DFT results

We ran HSE06 ΔSCF on r²SCAN+rVV10 geometries on a surface O atom (bonded to 3 Hf, and to Zn of the adsorbate; 1.6 Å below the adsorbate-free surface's top heavy atom) beside intact adsorbed ZnEt2 on hydroxylated m-HfO<sub>2</sub>(-111) slab with 2.3 singly coordinated and 2.3 bridge-bonded OH groups per nm² of surface (surface coverage 0.76 nm⁻²) (remark: its lab check passed, but had no case like this) and found that its core-level O 1s binding energy (from the vacuum level of the adsorbate-free surface, calibrated to one measured line) is 534.94 eV and its core-level O 1s binding-energy shift (relative to the substrate's own line) is -0.25 eV.

We ran PBEsol ΔSCF on r²SCAN+rVV10 geometries on an O atom (in C3H9O3Si; bonded to O and Si; accepting an H bond from O) of the adsorbed product of the step O-SiMe3* + O3 → O-SiMe2(OOOMe)* (earlier: SiMe3(NMe2) binds at O-H and loses NMe2 as HNMe2) on α-cristobalite SiO2(101) with 4.9 single silanols per nm² (coverage 0.61 per nm²) (remark: its lab check passed, but had no case like this; the product may have lower forms; less sure, as electrons probably drifted into a level that the hole pulls down) and found that its core-level O 1s binding energy (from the vacuum level of the adsorbate-free surface, calibrated to one measured line) is 538.97 eV and its core-level O 1s binding-energy shift (relative to the substrate's own line) is 1.03 eV.

We ran RPBE ΔSCF on r²SCAN+rVV10 geometries on an O atom (in MoO2; bonded to Mo) of the adsorbed product of the step MoO2Cl* → MoO2* + Cl* (earlier: MoO2Cl2 dissociates at its bond to Cl) on clean Ru(0001) (surface coverage 0.99 nm⁻²) (remark: its lab check passed, but had no case like this; the product may have lower forms) and found that its core-level O 1s binding energy (from the Fermi level, calibrated to one measured line) is 528.98 eV.

We ran PBEsol ΔSCF on r²SCAN+rVV10 geometries on a surface O atom (bonded to H and Al, and to Si of the adsorbate; 0.1 Å below the adsorbate-free surface's top heavy atom) beside intact adsorbed SiCl2 on OH-terminated amorphous Al<sub>2</sub>O<sub>3</sub> (7.2 OH nm⁻²) (surface coverage 0.90 nm⁻²) (remark: its lab check passed, but had no case like this; one small patch, and a learned potential made the glass; the surface is metastable, as it has a lower form; at best metastable, as a reacted form is lower; a bond of the surface opens) and found that its core-level O 1s binding energy (from the vacuum level of the adsorbate-free surface, calibrated to one measured line) is 538.23 eV and its core-level O 1s binding-energy shift (relative to the substrate's own line) is 2.19 eV.

When an O atom (in CO; bonded to C, and to Mo of the surface) of reacted CO2 (split into O (on Mo) and CO (on Mo)) on clean Mo(110) (surface coverage 0.89 nm⁻²) is calculated with PBEsol ΔSCF on r²SCAN+rVV10 geometries (remark: other products may be lower), the core-level O 1s binding energy (from the Fermi level, calibrated to one measured line) is 531.17 eV.

We ran r²SCAN ΔSCF on r²SCAN+rVV10 geometries on a surface O atom (bonded to 3 Zn, and to Ga of the adsorbate; 1.7 Å below the adsorbate-free surface's top heavy atom) beside reacted GaEt3 (split into C4H10Ga (on O) and C2H5 (on Ga)) on bare a-InGaZnO<sub>4</sub> (surface coverage 0.86 nm⁻²) (remark: its lab check passed, but had no case like this; one small patch, and a learned potential made the glass; other products may be lower) and found that its core-level O 1s binding energy (from the vacuum level of the adsorbate-free surface, calibrated to one measured line) is 536.03 eV, its core-level O 1s binding-energy shift (relative to the substrate's own line) is -0.01 eV, its initial-state part of the O 1s shift (relative to the substrate's own line) is 0.00 eV and its final-state (screening) part of the O 1s shift (relative to the substrate's own line) is -0.01 eV.

When an O atom (in ClMoO2; bonded to Mo, and to Sn of the surface) of the adsorbed product of the step MoO2Cl2 → MoO2Cl* + Cl* on clean rutile SnO<sub>2</sub>(110) (surface coverage 0.78 nm⁻²) is calculated with r²SCAN ΔSCF on r²SCAN+rVV10 geometries (remark: its lab check passed, but had no case like this; the product may have lower forms; less sure, as electrons probably drifted into a level that the hole pulls down), the core-level O 1s binding energy (from the vacuum level of the adsorbate-free surface, calibrated to one measured line) is 537.18 eV, the core-level O 1s binding-energy shift (relative to the substrate's own line) is 0.24 eV and the final-state (screening) part of the O 1s shift (relative to the substrate's own line) is -0.37 eV.